First-principles data

## RuWMo2 (Fm-3m)
PBE results
heat of formation: 0.2 eV per atom

## LaLiSi (P6_3/mmc)
PBEsol results
heat of formation: -0.5 eV per atom

## GaAlSb2 (R3m)
PBEsol results
heat of formation: -0.1 eV per atom

## Zr2HfCN2 (I4/mmm)
PET-OMAD-S (machine-learned potential) results
heat of formation: -1.7 eV per atom